Within SevenNet-0+D3(BJ) (machine-learned potential), Zn3SeTeS in #9 is found to have a cell volume per atom of 23 A^3/atom.
ordered LaYP0.5Sb0.5Bi in #10 was studied in PET-MAD-S 1.6 (machine-learned potential) (remark: without LO-TO splitting), where its highest phonon wavenumber at q = 0 (without LO–TO splitting) equals 215 cm^-1.